{"compound": "Rb3Pm2SmO6", "space_group": "C2/m", "method": "DFT (r2SCAN)", "4p-projected electron count per Rb site in the occupied bands": 5.9, "centre of gravity of the occupied Rb 4p states with respect to the top of the valence band [eV]": -9.91, "5d-projected electron count per Pm site in the occupied bands": 1.3, "centre of gravity of the occupied Pm 5d states with respect to the top of the valence band [eV]": -1.46, "5d-projected electron count per Sm site in the occupied bands": 1.3, "centre of gravity of the occupied Sm 5d states with respect to the top of the valence band [eV]": -1.45}
{"compound": "BaIn", "space_group": "No. 63", "method": "DFT (r2SCAN)", "5p-projected electron count per Ba site in the occupied bands": 5.9, "occupied Ba 5p band center relative to the Fermi level [eV]": -14.38, "5s-projected electron count per In site in the occupied bands": 1.5, "occupied In 5s band center relative to the Fermi level [eV]": -5.13, "5p-projected electron count per In site in the occupied bands": 2.7, "occupied In 5p band center relative to the Fermi level [eV]": -1.49}
{"compound": "Fr3BAsP", "space_group": "No. 9", "method": "r2SCAN+rVV10", "2p-projected electron count per B site in the occupied bands": 2.5, "4s-projected electron count per As site in the occupied bands": 1.6, "centre of gravity of the occupied As 4s states with respect to the top of the valence band [eV]": -9.42, "4p-projected electron count per As site in the occupied bands": 4.2, "centre of gravity of the occupied As 4p states with respect to the top of the valence band [eV]": -1.28, "3p-projected electron count per P site in the occupied bands": 4.1}
{"compound": "Rb3PuF6", "space_group": "No. 14", "method": "r2SCAN+U", "4p-projected electron count per Rb site in the occupied bands": 6.0, "centre of gravity of the occupied Rb 4p states with respect to the top of the valence band [eV]": -11.18, "6d-projected electron count per Pu site in the occupied bands": 1.0, "centre of gravity of the occupied Pu 6d states with respect to the top of the valence band [eV]": -5.50, "5f-projected electron count per Pu site in the occupied bands": 5.2, "centre of gravity of the occupied Pu 5f states with respect to the top of the valence band [eV]": -0.38}
{"compound": "NHS2O4Cl2", "space_group": "P21/c", "method": "r2SCAN+rVV10", "3p-projected electron count per Cl site in the occupied bands": 5.1, "centre of gravity of the occupied Cl 3p states with respect to the top of the valence band [eV]": -1.48, "2p-projected electron count per O site in the occupied bands": 4.7, "centre of gravity of the occupied O 2p states with respect to the top of the valence band [eV]": -2.68}
{"compound": "CuZn2SbSe4", "space_group": "No. 121", "method": "r2SCAN+rVV10", "3d-projected electron count per Cu site in the occupied bands": 9.8, "centre of gravity of the occupied Cu 3d states with respect to the top of the valence band [eV]": -2.17, "3d-projected electron count per Zn site in the occupied bands": 10, "centre of gravity of the occupied Zn 3d states with respect to the top of the valence band [eV]": -7.65, "5s-projected electron count per Sb site in the occupied bands": 2.0, "centre of gravity of the occupied Sb 5s states with respect to the top of the valence band [eV]": -9.03}
{"compound": "Fe6Ge2P", "space_group": "No. 189", "method": "DFT (r2SCAN)", "3d-projected electron count per Fe site in the occupied bands": 6.9, "occupied Fe 3d band center relative to the Fermi level [eV]": -3.04, "4s-projected electron count per Ge site in the occupied bands": 1.5, "occupied Ge 4s band center relative to the Fermi level [eV]": -10.37, "4p-projected electron count per Ge site in the occupied bands": 3.2, "occupied Ge 4p band center relative to the Fermi level [eV]": -4.84}
{"compound": "CuZnSn", "space_group": "No. 216", "method": "DFT (r2SCAN)", "5p-projected electron count per Sn site in the occupied bands": 3.4, "occupied Sn 5p band center relative to the Fermi level [eV]": -3.21}
{"compound": "SrIn2NpF8", "space_group": "No. 47", "method": "r2SCAN+U", "5f-projected electron count per Np site in the occupied bands": 3.6, "centre of gravity of the occupied Np 5f states with respect to the top of the valence band [eV]": -2.12, "2p-projected electron count per F site in the occupied bands": 5.6, "centre of gravity of the occupied F 2p states with respect to the top of the valence band [eV]": -4.61}
{"compound": "SrBi3Ru4O14", "space_group": "C2", "method": "DFT (r2SCAN)", "2p-projected electron count per O site in the occupied bands": 4.9, "occupied O 2p band center relative to the Fermi level [eV]": -4.34}
{"compound": "Er3NiGaS7", "space_group": "No. 173", "method": "DFT (r2SCAN)", "5d-projected electron count per Er site in the occupied bands": 1.8, "3d-projected electron count per Ni site in the occupied bands": 8.5, "centre of gravity of the occupied Ni 3d states with respect to the top of the valence band [eV]": -2.25, "4s-projected electron count per Ga site in the occupied bands": 0.9, "centre of gravity of the occupied Ga 4s states with respect to the top of the valence band [eV]": -7.95, "4p-projected electron count per Ga site in the occupied bands": 1.7}
{"compound": "Ti2Fe2Ir2InGa", "space_group": "No. 115", "method": "DFT (r2SCAN)", "3d-projected electron count per Ti site in the occupied bands": 2.9, "occupied Ti 3d band center relative to the Fermi level [eV]": -2.28, "3d-projected electron count per Fe site in the occupied bands": 6.8, "occupied Fe 3d band center relative to the Fermi level [eV]": -2.38, "5d-projected electron count per Ir site in the occupied bands": 8.0, "occupied Ir 5d band center relative to the Fermi level [eV]": -3.22}
{"compound": "LaAuOS", "space_group": "No. 4", "method": "DFT (r2SCAN)", "2p-projected electron count per O site in the occupied bands": 4.7, "centre of gravity of the occupied O 2p states with respect to the top of the valence band [eV]": -3.06, "3p-projected electron count per S site in the occupied bands": 4.7, "centre of gravity of the occupied S 3p states with respect to the top of the valence band [eV]": -2.49}
{"compound": "Sr2MnGaO5", "space_group": "No. 46", "method": "r2SCAN+U", "3d-projected electron count per Mn site in the occupied bands": 4.9, "centre of gravity of the occupied Mn 3d states with respect to the top of the valence band [eV]": -3.37, "4s-projected electron count per Ga site in the occupied bands": 0.5, "centre of gravity of the occupied Ga 4s states with respect to the top of the valence band [eV]": -5.32, "4p-projected electron count per Ga site in the occupied bands": 0.8, "centre of gravity of the occupied Ga 4p states with respect to the top of the valence band [eV]": -2.94}
{"compound": "MgPt6Sb", "space_group": "P4/mmm", "method": "DFT (r2SCAN)", "5d-projected electron count per Pt site in the occupied bands": 9.1, "occupied Pt 5d band center relative to the Fermi level [eV]": -3.41, "5s-projected electron count per Sb site in the occupied bands": 1.7, "occupied Sb 5s band center relative to the Fermi level [eV]": -10.05, "5p-projected electron count per Sb site in the occupied bands": 3.0, "occupied Sb 5p band center relative to the Fermi level [eV]": -5.89}
{"compound": "Fr5AgSb2", "space_group": "No. 166", "method": "r2SCAN+rVV10", "4d-projected electron count per Ag site in the occupied bands": 9.9, "centre of gravity of the occupied Ag 4d states with respect to the top of the valence band [eV]": -4.14, "5s-projected electron count per Sb site in the occupied bands": 1.8, "centre of gravity of the occupied Sb 5s states with respect to the top of the valence band [eV]": -7.83, "5p-projected electron count per Sb site in the occupied bands": 4.6, "centre of gravity of the occupied Sb 5p states with respect to the top of the valence band [eV]": -0.77}
{"compound": "VPt6Ga", "space_group": "No. 123", "method": "DFT (r2SCAN)", "4p-projected electron count per Ga site in the occupied bands": 2.2, "occupied Ga 4p band center relative to the Fermi level [eV]": -5.03}
{"compound": "C18H16ClN3O2", "space_group": "No. 2", "method": "r2SCAN+rVV10", "2p-projected electron count per C site in the occupied bands": 2.8, "centre of gravity of the occupied C 2p states with respect to the top of the valence band [eV]": -5.14, "1s-projected electron count per H site in the occupied bands": 0.7, "centre of gravity of the occupied H 1s states with respect to the top of the valence band [eV]": -5.77, "2p-projected electron count per O site in the occupied bands": 4.5, "centre of gravity of the occupied O 2p states with respect to the top of the valence band [eV]": -4.22}
{"compound": "SrMg4Ir", "space_group": "No. 51", "method": "DFT (r2SCAN)", "5d-projected electron count per Ir site in the occupied bands": 8.9, "occupied Ir 5d band center relative to the Fermi level [eV]": -2.24}
{"compound": "Sr2PdZn3", "space_group": "No. 69", "method": "DFT (r2SCAN)", "4d-projected electron count per Pd site in the occupied bands": 9.7, "occupied Pd 4d band center relative to the Fermi level [eV]": -2.81, "3d-projected electron count per Zn site in the occupied bands": 10, "occupied Zn 3d band center relative to the Fermi level [eV]": -7.41}
{"compound": "ZnSn(SO4)3", "space_group": "No. 161", "method": "DFT (r2SCAN)", "3d-projected electron count per Zn site in the occupied bands": 10, "centre of gravity of the occupied Zn 3d states with respect to the top of the valence band [eV]": -3.29, "5s-projected electron count per Sn site in the occupied bands": 0.6, "centre of gravity of the occupied Sn 5s states with respect to the top of the valence band [eV]": -9.33, "5p-projected electron count per Sn site in the occupied bands": 1.0, "centre of gravity of the occupied Sn 5p states with respect to the top of the valence band [eV]": -7.01}
{"compound": "Fe3Zn5", "space_group": "No. 65", "method": "DFT (r2SCAN)", "3d-projected electron count per Fe site in the occupied bands": 6.9, "occupied Fe 3d band center relative to the Fermi level [eV]": -2.52, "3d-projected electron count per Zn site in the occupied bands": 10, "occupied Zn 3d band center relative to the Fermi level [eV]": -7.68}
{"compound": "Co7Ru", "space_group": "No. 225", "method": "DFT (r2SCAN)", "3d-projected electron count per Co site in the occupied bands": 7.7, "occupied Co 3d band center relative to the Fermi level [eV]": -2.84, "4d-projected electron count per Ru site in the occupied bands": 7.5, "occupied Ru 4d band center relative to the Fermi level [eV]": -3.08}
{"compound": "AuSn4Te2Se", "space_group": "P2/m", "method": "r2SCAN+rVV10", "5s-projected electron count per Te site in the occupied bands": 1.8, "occupied Te 5s band center relative to the Fermi level [eV]": -11.66, "5p-projected electron count per Te site in the occupied bands": 4.2, "occupied Te 5p band center relative to the Fermi level [eV]": -3.24, "4p-projected electron count per Se site in the occupied bands": 4.4, "occupied Se 4p band center relative to the Fermi level [eV]": -3.85}